Computed values

ZrSnPtS6 (P3m1), strained +2.25% in shear between [11-20] and [1-100]; r²SCAN+D3(BJ); mean distance to the nearest neighbour 2.494 Å; shortest distance from Zr to its first shell of neighbours 2.543 Å; longest distance from Zr to its first shell of neighbours 2.562 Å
RhCd (P2_13), at the lattice parameters of RhSn; DFT-r2SCAN; mean distance to the nearest neighbour 2.728 Å; mean distance from the Cd site to its 13 nearest neighbours 2.956 Å
MgAg2SnSe4 (I-42m), (100) in-plane biaxial strain of +1%, no out-of-plane cell relaxation; DFT-HSE06; mean distance to the nearest neighbour 2.599 Å; shortest distance from Mg to its first shell of neighbours 2.626 Å; longest distance from Mg to its first shell of neighbours 2.626 Å
CoAlO3 (R-3), at the lattice parameters of TiAlO3; DFT-r2SCAN; mean distance to the nearest neighbour 1.920 Å; mean distance from the Co site to its 6 nearest neighbours 1.980 Å
MgS (magnesium sulphide) (P4_2/mnm), at the lattice parameters of MgSe; DFT-r2SCAN; mean distance to the nearest neighbour 2.569 Å; mean distance from the S site to its 4 nearest neighbours 2.572 Å
Y2ScNa3O6 (C2/m), at the lattice parameters of Y2ScCu3O6; DFT-r2SCAN; mean distance to the nearest neighbour 1.987 Å; mean distance from the Na site to its 2 nearest neighbours 1.926 Å
MnZnS2 (P-4m2), at the lattice parameters of MnZnSe2; r²SCAN+rVV10; mean distance to the nearest neighbour 2.418 Å; mean distance from the S site to its 4 nearest neighbours 2.418 Å
Zr2Co (I4/mmm), at the lattice parameters of Ti2Co; DFT-r2SCAN; mean distance to the nearest neighbour 2.578 Å; mean distance from the Zr site to its 14 nearest neighbours 2.853 Å
Ti2PtS4Se2 (C2/m), at the lattice parameters of Sn2PtS4Se2; r²SCAN+D3(BJ); mean distance to the nearest neighbour 2.417 Å; mean distance from the Ti site to its 6 nearest neighbours 2.501 Å
Pb2ZnO2I2 (C2/m), at the lattice parameters of Pb2CdO2I2; r²SCAN+rVV10; mean distance to the nearest neighbour 2.386 Å; mean distance from the Zn site to its 2 nearest neighbours 1.981 Å
PbHg3ZnS5 (R3m), on the lattice of CdHg3ZnS5; DFT-r2SCAN; mean distance to the nearest neighbour 2.467 Å; mean distance from the Pb site to its 4 nearest neighbours 2.765 Å
Al2BP3 (I-4m2), +2.25% shear strain between [110] and [001]; DFT-r2SCAN; mean distance to the nearest neighbour 2.199 Å; shortest distance from B to its first shell of neighbours 2.091 Å; longest distance from B to its first shell of neighbours 2.114 Å
RbInO2 (R3m), at the lattice parameters of KInO2; DFT-r2SCAN; mean distance to the nearest neighbour 2.335 Å; mean distance from the Rb site to its 6 nearest neighbours 2.758 Å
Ti3S4Se2 (P3m1), at the lattice parameters of Ge3S4Se2; r²SCAN+rVV10; mean distance to the nearest neighbour 2.453 Å; mean distance from the Ti site to its 6 nearest neighbours 2.471 Å
YNiSb (F-43m), -3.6% biaxial strain in the (001) plane, other dimensions held; DFT-PBEsol; mean distance to the nearest neighbour 2.650 Å; shortest distance from Y to its first shell of neighbours 2.650 Å; longest distance from Y to its first shell of neighbours 2.650 Å
CuIr3 (Cmmm), +2.4% axial strain along [100] at fixed cross-section; DFT-PBEsol; mean distance to the nearest neighbour 2.670 Å; shortest distance from Cu to its first shell of neighbours 2.670 Å; longest distance from Cu to its first shell of neighbours 2.720 Å
Sc2O3 (scandia) (Pbcn), at the lattice parameters of In2O3; DFT-r2SCAN; mean distance to the nearest neighbour 2.115 Å; mean distance from the Sc site to its 6 nearest neighbours 2.195 Å
Ag2Pt5 (I4/mmm), on the lattice of Ag2Ru5; DFT-r2SCAN; mean distance to the nearest neighbour 2.708 Å; mean distance from the Pt site to its 12 nearest neighbours 2.734 Å
InGa3Te3S (P3m1), (0001) in-plane biaxial strain of +2%, no out-of-plane cell relaxation; r²SCAN+D3(BJ); mean distance to the nearest neighbour 2.585 Å; shortest distance from S to its first shell of neighbours 2.582 Å; longest distance from S to its first shell of neighbours 2.582 Å
Ca2Cu3Sb (R-3m), on the lattice of Ca2Pd3Sb; DFT-r2SCAN; mean distance to the nearest neighbour 2.870 Å; mean distance from the Cu site to its 12 nearest neighbours 3.020 Å
ordered GeS1.5Se0.5 (Pm), at the lattice parameters of Hf2S3Se; r²SCAN+rVV10; mean distance to the nearest neighbour 2.486 Å; mean distance from the Ge site to its 6 nearest neighbours 2.515 Å
Cu2Ga2Se3Te (C2), strained +3.6% in shear between [100] and [010]; DFT-HSE06; mean distance to the nearest neighbour 2.450 Å; shortest distance from Ga to its first shell of neighbours 2.424 Å; longest distance from Ga to its first shell of neighbours 2.608 Å
TaIrSi (F-43m), (001) in-plane biaxial strain of -2.25%, no out-of-plane cell relaxation; DFT-r2SCAN; mean distance to the nearest neighbour 2.526 Å; shortest distance from Ta to its first shell of neighbours 2.526 Å; longest distance from Ta to its first shell of neighbours 2.526 Å
HgZn5Se6 (P3m1), at the lattice parameters of HgZn5S6; DFT-r2SCAN; mean distance to the nearest neighbour 2.350 Å; mean distance from the Se site to its 4 nearest neighbours 2.376 Å